harmonic transition-state theory on optB88-vdW//rev-vdW-DF2 run on AlI* + H* → Al* + HI* on the Al-terminated Al3Ta(110) surface (remark: the same calculation in rev-vdW-DF2 missed its lab check on barriers; the surface itself rearranges; probably too high; only an estimate, as no saddle converged) finished: log10 of the forward reaction rate per site in s⁻¹ at unit coverages and 200 °C = 2.3, log10 of the forward reaction rate per site in s⁻¹ at unit coverages and 300 °C = 4.5, log10 of the forward reaction rate per site in s⁻¹ at unit coverages and 400 °C = 6.1